DFT results

* cubic Y-Pd-Sn compound YPd2Sn (space group Fm-3m), pressurized to 7.5 GPa: SOGGA frequency of the lowest Γ-point optical mode (negative values denote imaginary frequencies) 88.60 cm^-1